formula & symmetry & theory & N(E) within ~0.2 eV of E$_{F}$ [states/eV per atom] \\
\hline
Mg$_{6}$CuZn intermetallic & I4/mmm & BLYP & 0.389 \\
PtRh$_{2}$Al$_{4}$ intermetallic & Cmmm & DFT (LDA) & 0.336 \\